TS for the gas-phase reaction of CH3CH2OH with Si(O)(OSiH3)3 to give CH2CH2OH and Si(OH)(OSiH3)3, doublet path; second reactant: a molecular model of a non-bridging oxygen, which is an Si-O radical; surface modeled: silica
functional: ωB97X-D3(BJ)
magnitude of the imaginary frequency: 538 cm-1
total Hirshfeld charge on the first reactant's atoms: 0.23 e
net spin population on the first reactant's atoms: 0.32

transition state of the gas-phase oxidative addition Ru(C2H5)Cp(CO) + CH4 → RuH(C2H5)(CH3)Cp(CO), singlet path, step 2 of 2
functional: ωB97X-D3(BJ)
magnitude of the imaginary frequency: 696 cm-1
total Hirshfeld charge on the first reactant's atoms: 0.08 e

transition state of the gas-phase reaction HfCp2Cl2 + cyclo[OSiH2OSiH2] → Hf(OSiH2OSiH2Cl)Cp2Cl, singlet path; second reactant: a molecular model of a siloxane ring of two Si; surface modeled: silica
functional: ωB97X-D3(BJ)
magnitude of the imaginary frequency: 103 cm-1
total Hirshfeld charge on the first reactant's atoms: 0.21 e

transition state of the gas-phase ligand exchange SiCl(CH3)3 + SiH3N(CH3)2 → SiCl(CH3)2(N(CH3)2) + SiH3CH3, singlet path
functional: ωB97X-D3(BJ)
magnitude of the imaginary frequency: 273 cm-1
Si-Si distance (additional bond between the two reactants): 2.89 Å
Si-Si Mayer bond order (additional bond between the two reactants): 0.14
total Hirshfeld charge on the first reactant's atoms: -0.12 e

the transition state of the gas-phase reaction SiCl3(CH2CH2CH3) + SiH(OSiH3)3 → Si(OSiH3)3(SiCl2(CH2CH2CH3)) + HCl, singlet path; second reactant: a molecular model of a hydride; surface modeled: silica
functional: ωB97X-D3(BJ)
magnitude of the imaginary frequency: 895 cm-1
Si-H distance (additional bond between the two reactants): 1.66 Å
Si-H Mayer bond order (additional bond between the two reactants): 0.33
total Hirshfeld charge on the first reactant's atoms: -0.08 e

transition state of the gas-phase reaction CoCp(CO) + cyclo[NHSiH2NHSiH2] → CoH(cyclo[NSiH2NHSiH2])Cp(CO), singlet path; second reactant: a molecular model of a silazane ring of two Si; surface modeled: silicon nitride
functional: ωB97X-D3(BJ)
magnitude of the imaginary frequency: 1022 cm-1
total Hirshfeld charge on the first reactant's atoms: 0.19 e

the transition state of the gas-phase protolysis NbCl5 + N2H4 → Nb(NH2NH)Cl4 + HCl, singlet path, step 2 of 2
functional: ωB97X-D3(BJ)
magnitude of the imaginary frequency: 192 cm-1
Cl-H distance (additional bond between the two reactants): 2.21 Å
Cl-H Mayer bond order (additional bond between the two reactants): 0.17
total Hirshfeld charge on the first reactant's atoms: -0.31 e

the transition state of the gas-phase silylation Ga(CH3)3 + SiH2Cl2 → Ga(SiHCl2)(CH3)2 + CH4, singlet path
functional: ωB97X-D3(BJ)
magnitude of the imaginary frequency: 1360 cm-1
Ga-H distance (additional bond between the two reactants): 1.68 Å
Ga-H Mayer bond order (additional bond between the two reactants): 0.26
total Hirshfeld charge on the first reactant's atoms: 0.08 e

the transition state of the gas-phase abstraction Si(CH3)3(N(CH3)2) + OH → Si(CH2)(CH3)2(N(CH3)2) + H2O, doublet path
functional: ωB97X-D3(BJ)
magnitude of the imaginary frequency: 1340 cm-1
total Hirshfeld charge on the first reactant's atoms: 0.14 e
net spin population on the first reactant's atoms: 0.40

the transition state of the gas-phase ligand exchange TiI4 + SiH(CH3)3 → TiHI3 + SiI(CH3)3, singlet path
functional: ωB97X-D3(BJ)
magnitude of the imaginary frequency: 138 cm-1
Ti-Si distance (additional bond between the two reactants): 3.14 Å
Ti-Si Mayer bond order (additional bond between the two reactants): 0.23
total Hirshfeld charge on the first reactant's atoms: -0.11 e

TS for the gas-phase reaction of HfCl4 with Si(NH2)(OSiH3)3 to give Hf(NH2)Cl3 and SiCl(OSiH3)3, singlet path; second reactant: a molecular model of an amino group on oxide; surface modeled: silicon oxynitride
functional: ωB97X-D3(BJ)
remark: another of the model's groups binds in the highest saddle, which may lie too low
magnitude of the imaginary frequency: 38 cm-1
Hf-O distance (additional bond between the two reactants): 2.26 Å
Hf-O Mayer bond order (additional bond between the two reactants): 0.37
total Hirshfeld charge on the first reactant's atoms: -0.07 e

transition state of the gas-phase silylation MoH2Cp2 + SiH4 → MoH2(SiH3)Cp + CpH, triplet path
functional: ωB97X-D3(BJ)
magnitude of the imaginary frequency: 651 cm-1
Mo-H distance (additional bond between the two reactants): 1.74 Å
Mo-H Mayer bond order (additional bond between the two reactants): 0.44
H-Si distance (additional bond between the two reactants): 1.97 Å
H-Si Mayer bond order (additional bond between the two reactants): 0.25
total Hirshfeld charge on the first reactant's atoms: 0.16 e

saddle point for the gas-phase SiBr4 + HI → SiBr3I + HBr protonolysis reaction, singlet path
functional: ωB97X-D3(BJ)
magnitude of the imaginary frequency: 641 cm-1
Br-I distance (additional bond between the two reactants): 3.28 Å
Br-I Mayer bond order (additional bond between the two reactants): 0.14
total Hirshfeld charge on the first reactant's atoms: -0.25 e

VOCl3 + SiH4 → V(SiH3)(OH)Cl3 addition transition state in the gas phase, singlet path
functional: ωB97X-D3(BJ)
magnitude of the imaginary frequency: 1488 cm-1
V-H distance (additional bond between the two reactants): 1.77 Å
V-H Mayer bond order (additional bond between the two reactants): 0.26
total Hirshfeld charge on the first reactant's atoms: -0.18 e

the transition state of the gas-phase reaction Si(CH3)3(N(CH3)2) + SiCl(OSiH3)3 → SiCl(CH3)3 + Si(OSiH3)3(N(CH3)2), singlet path; second reactant: a molecular model of a chloride; surface modeled: silica
functional: ωB97X-D3(BJ)
magnitude of the imaginary frequency: 103 cm-1
total Hirshfeld charge on the first reactant's atoms: 0.23 e

transition state for gas-phase ligand exchange between WF6 and Al(CH3)2Cl to give WClF5 and Al(CH3)2F, singlet path, step 1 of 2
functional: ωB97X-D3(BJ)
magnitude of the imaginary frequency: 99 cm-1
total Hirshfeld charge on the first reactant's atoms: 0.18 e

saddle point for the gas-phase SiH2I2 + CH3OH → SiH2IOCH3 + HI protonolysis reaction, singlet path
functional: ωB97X-D3(BJ)
magnitude of the imaginary frequency: 88 cm-1
total Hirshfeld charge on the first reactant's atoms: -0.28 e

the transition state of the gas-phase abstraction SiH(N(CH3)2)3 + OH → Si(N(CH3)2)3 + H2O, doublet path
functional: ωB97X-D3(BJ)
magnitude of the imaginary frequency: 139 cm-1
Si-O distance (additional bond between the two reactants): 2.91 Å
Si-O Mayer bond order (additional bond between the two reactants): 0.16
total Hirshfeld charge on the first reactant's atoms: 0.10 e
net spin population on the first reactant's atoms: 0.20

transition state for the gas-phase abstraction reaction AlCl3 + CH3 → AlCl2 + CH3Cl, doublet path
functional: ωB97X-D3(BJ)
magnitude of the imaginary frequency: 564 cm-1
Al-C distance (additional bond between the two reactants): 3.93 Å
Al-C Mayer bond order (additional bond between the two reactants): 0.18
total Hirshfeld charge on the first reactant's atoms: -0.11 e
net spin population on the first reactant's atoms: 0.63

transition state for the gas-phase abstraction reaction MoCl5 + CH3 → MoCl4 + CH3Cl, triplet path
functional: ωB97X-D3(BJ)
magnitude of the imaginary frequency: 131 cm-1
Mo-C distance (additional bond between the two reactants): 2.38 Å
Mo-C Mayer bond order (additional bond between the two reactants): 0.66
total Hirshfeld charge on the first reactant's atoms: -0.11 e
net spin population on the first reactant's atoms: 1.62

transition state for gas-phase ligand exchange between MoO2Br2 and Al(CH3)3 to give MoO2(CH3)Br and Al(CH3)2Br, singlet path
functional: ωB97X-D3(BJ)
magnitude of the imaginary frequency: 98 cm-1
O-Al distance (additional bond between the two reactants): 2.02 Å
O-Al Mayer bond order (additional bond between the two reactants): 0.35
total Hirshfeld charge on the first reactant's atoms: 0.20 e

MoO2Cl2 + HCHO → Mo(HCOO)(OH)Cl2 addition transition state in the gas phase, singlet path, step 2 of 2
functional: ωB97X-D3(BJ)
magnitude of the imaginary frequency: 1693 cm-1
Mo-C distance (additional bond between the two reactants): 2.37 Å
Mo-C Mayer bond order (additional bond between the two reactants): 0.20
Mo-O distance (additional bond between the two reactants): 1.98 Å
Mo-O Mayer bond order (additional bond between the two reactants): 0.87
total Hirshfeld charge on the first reactant's atoms: 0.00 e

transition state of the gas-phase reaction HfCp2Cl2 + Si(NH2)4 → Hf(NHSi(NH2)3)CpCl2 + CpH, singlet path; second reactant: a molecular model of an amino group; surface modeled: silicon nitride
functional: ωB97X-D3(BJ)
remark: another of the model's groups binds in the highest saddle, which may lie too low
magnitude of the imaginary frequency: 1399 cm-1
Hf-N distance (additional bond between the two reactants): 2.38 Å
Hf-N Mayer bond order (additional bond between the two reactants): 0.46
total Hirshfeld charge on the first reactant's atoms: -0.14 e

RuOF4 + HCl → Ru(OH)ClF4 addition transition state in the gas phase, singlet path
functional: ωB97X-D3(BJ)
remark: a structure keeps a stray imaginary mode; spin-contaminated
magnitude of the imaginary frequency: 1200 cm-1
total Hirshfeld charge on the first reactant's atoms: -0.04 e
magnitude of the net spin population on the first reactant's atoms: 0.00

transition state of the gas-phase reaction MoOCl4 + SiCl(OSiH3)3 → Mo(OSi(OSiH3)3)Cl5, singlet path; second reactant: a molecular model of a chloride; surface modeled: silica
functional: ωB97X-D3(BJ)
magnitude of the imaginary frequency: 129 cm-1
total Hirshfeld charge on the first reactant's atoms: 0.06 e

the transition state of the gas-phase ligand exchange Ti(CH3)Cl3 + AlH3 → TiHCl3 + AlH2(CH3), singlet path, step 2 of 2
functional: ωB97X-D3(BJ)
magnitude of the imaginary frequency: 143 cm-1
Ti-Al distance (additional bond between the two reactants): 2.68 Å
Ti-Al Mayer bond order (additional bond between the two reactants): 0.39
total Hirshfeld charge on the first reactant's atoms: -0.01 e

transition state for the gas-phase abstraction reaction GeCl4 + SiCl3 → GeCl3 + SiCl4, doublet path
functional: ωB97X-D3(BJ)
magnitude of the imaginary frequency: 350 cm-1
total Hirshfeld charge on the first reactant's atoms: -0.04 e
net spin population on the first reactant's atoms: 0.44

saddle point for the gas-phase Al(C2H5)3 + HCl → Al(C2H5)2Cl + C2H6 protonolysis reaction, singlet path
functional: ωB97X-D3(BJ)
magnitude of the imaginary frequency: 512 cm-1
total Hirshfeld charge on the first reactant's atoms: -0.05 e

transition state for the gas-phase abstraction reaction RhCl(CO)2 + SiH3 → Rh(CO)2 + SiH3Cl, doublet path
functional: ωB97X-D3(BJ)
magnitude of the imaginary frequency: 164 cm-1
Rh-Si distance (additional bond between the two reactants): 2.49 Å
Rh-Si Mayer bond order (additional bond between the two reactants): 0.56
total Hirshfeld charge on the first reactant's atoms: -0.01 e
net spin population on the first reactant's atoms: 0.98

transition state of the gas-phase ligand exchange Pt(MeCp)(CH3)3 + Al(CH3)3 → Pt(CH3)4 + Al(MeCp)(CH3)2, singlet path, step 1 of 2
functional: ωB97X-D3(BJ)
magnitude of the imaginary frequency: 111 cm-1
total Hirshfeld charge on the first reactant's atoms: 0.24 e

transition state of the gas-phase oxidative addition Ir(MeCp) + H2O → IrH(MeCp)(OH), triplet path
functional: ωB97X-D3(BJ)
magnitude of the imaginary frequency: 1299 cm-1
total Hirshfeld charge on the first reactant's atoms: 0.04 e
net spin population on the first reactant's atoms: 1.72

transition state of the gas-phase protolysis Rh(CH2CHCHCH2)Cp + N2H4 → Rh(CH2CHCHCH2)(NH2NH) + CpH, singlet path
functional: ωB97X-D3(BJ)
magnitude of the imaginary frequency: 1375 cm-1
total Hirshfeld charge on the first reactant's atoms: -0.11 e